Simulation summary

## Sr3Co(CN)3 (P63/m)
r2SCAN meta-GGA results
computed electronic band gap: 1.24 eV

## trigonal Na2LiNdBi2 (P3m1)
r2SCAN+rVV10 results
remark: 4f levels left out
computed electronic band gap: 0.32 eV

## monoclinic Na2LiICl4 (C2/m)
G0W0 with spin-orbit coupling results
computed electronic band gap: 3.82 eV

## tetragonal K2ZnSnSe4 (I-42m)
HSE06 hybrid DFT results
computed electronic band gap: 2.76 eV

## orthorhombic Na2CaMgSb2 (Pmc21)
HSE06 hybrid DFT results
computed electronic band gap: 1.48 eV

## AgSb2Se3Cl (P21/m)
HSE06 with spin-orbit coupling results
computed electronic band gap: 1.22 eV

## rhombohedral AuScO2 (R-3m)
DD-r2SCANH with spin-orbit coupling results
computed electronic band gap: 2.99 eV

## hexagonal K4LiTa3O10 (P63mc)
HSE06 hybrid DFT results
computed electronic band gap: 4.01 eV

## tetragonal W2ReOs4SiB2 (P4/mbm)
r2SCAN meta-GGA results
computed electronic band gap: 0.00 eV

## tetragonal Li9Cu5Si5 (I-4)
r2SCAN meta-GGA results
computed electronic band gap: 0.00 eV

## RbYO2 (R-3m)
r2SCAN meta-GGA results
computed electronic band gap: 4.15 eV

## Ca3Al2Si4 (P-3m1)
r2SCAN meta-GGA results
computed electronic band gap: 0.00 eV

## triclinic S4O11 (P1)
HSE06 hybrid DFT results
computed electronic band gap: 6.59 eV

## hexagonal LiBaSb (P-6m2)
DD-RSH-CAM with spin-orbit coupling results
computed electronic band gap: 1.24 eV

## SrFe2P2 (I4/mmm)
r2SCAN+rVV10 results
computed electronic band gap: 0.00 eV
expt.: band gap = 0 eV (a metal, no gap)

## monoclinic LiBeN (P21/c)
r2SCAN+rVV10 results
computed electronic band gap: 3.19 eV

## monoclinic La4BiO4(SO4)(OH)S2 (Pc)
HSE06 hybrid DFT results
computed electronic band gap: 2.05 eV

## TlSbSe2 (P1)
HSE06 hybrid DFT results
computed electronic band gap: 1.37 eV
expt.: TlSbSe2 (monoclinic, P21): band gap = 0.82 eV (single crystal)

## cubic Pt3CuAl8 (Pm-3m)
r2SCAN meta-GGA results
computed electronic band gap: 0.00 eV

## orthorhombic ZnSi2P3 (Imm2)
r2SCAN meta-GGA results
computed electronic band gap: 0.00 eV

## CsYSCl2 (P4/mmm)
r2SCAN+rVV10 results
computed electronic band gap: 2.60 eV

## Rb2(CO2)2(C2O4) (C2/m)
HSE06 hybrid DFT results
computed electronic band gap: 4.73 eV

## tetragonal K2LiVO4 (I-4)
HSE06 hybrid DFT results
computed electronic band gap: 5.57 eV

## BiB3O6 (C2)
HSE06 hybrid DFT results
computed electronic band gap: 5.32 eV